DFT results

monoclinic Ca2LaHfAs4 [#10] was studied in r²SCAN+rVV10 (remark: metallic, and in good metals electrons carry most of the heat), where its bulk-to-shear modulus ratio equals 1.99, its speed of longitudinal sound waves equals 4.42 km/s, its transverse acoustic velocity equals 2.43 km/s, its Debye-averaged speed of sound equals 2.71 km/s, its Debye temperature equals 275 K and its amorphous limit of the lattice thermal conductivity equals 0.60 W/(m·K).

GdCoB4 [Pbam] was studied in r2SCAN (remark: metallic, and in good metals electrons carry most of the heat), where its bulk-to-shear modulus ratio equals 1.13, its speed of longitudinal sound waves equals 7.62 km/s, its transverse acoustic velocity equals 4.85 km/s, its Debye-averaged speed of sound equals 5.34 km/s, its Debye temperature equals 746 K and its amorphous limit of the lattice thermal conductivity equals 2.1 W/(m·K).

Within r2SCAN, tetragonal ordered MnCo2Ga0.5Al0.5 [#123] (remark: metallic, and in good metals electrons carry most of the heat) is found to have a bulk-to-shear modulus ratio of 1.78, a speed of longitudinal sound waves of 6.48 km/s, a transverse acoustic velocity of 3.68 km/s, a Debye-averaged speed of sound of 4.09 km/s, a Debye temperature of 541 K and an amorphous limit of the lattice thermal conductivity of 1.5 W/(m·K).

monoclinic Sc3Ni4Al2 [#12] was studied in r2SCAN (remark: metallic, and in good metals electrons carry most of the heat), where its bulk-to-shear modulus ratio equals 2.54, its speed of longitudinal sound waves equals 5.72 km/s, its transverse acoustic velocity equals 2.91 km/s, its Debye-averaged speed of sound equals 3.26 km/s, its Debye temperature equals 389 K and its amorphous limit of the lattice thermal conductivity equals 1.0 W/(m·K).

orthorhombic La2SnSb [#63] was studied in r²SCAN+rVV10 (remark: metallic, and in good metals electrons carry most of the heat), where its bulk-to-shear modulus ratio equals 1.92, its speed of longitudinal sound waves equals 3.90 km/s, its transverse acoustic velocity equals 2.16 km/s, its Debye-averaged speed of sound equals 2.41 km/s, its Debye temperature equals 222 K and its amorphous limit of the lattice thermal conductivity equals 0.44 W/(m·K).

tetragonal TaCo2Rh [#123] was studied in r2SCAN (remark: metallic, and in good metals electrons carry most of the heat), where its bulk-to-shear modulus ratio equals 2.14, its speed of longitudinal sound waves equals 5.34 km/s, its transverse acoustic velocity equals 2.86 km/s, its Debye-averaged speed of sound equals 3.20 km/s, its Debye temperature equals 405 K and its amorphous limit of the lattice thermal conductivity equals 1.1 W/(m·K).

Within r²SCAN+rVV10, trigonal Ge2Te3 [#162] is found to have a bulk-to-shear modulus ratio of 2.42, a speed of longitudinal sound waves of 2.89 km/s, a transverse acoustic velocity of 1.49 km/s, a Debye-averaged speed of sound of 1.67 km/s, a Debye temperature of 161 K and an amorphous limit of the lattice thermal conductivity of 0.34 W/(m·K).

Ba3Fe2TeO9 [P63mc] was studied in r²SCAN+U, where its bulk-to-shear modulus ratio equals 2.10, its speed of longitudinal sound waves equals 5.59 km/s, its transverse acoustic velocity equals 3.02 km/s, its Debye-averaged speed of sound equals 3.37 km/s, its Debye temperature equals 419 K and its amorphous limit of the lattice thermal conductivity equals 1.1 W/(m·K).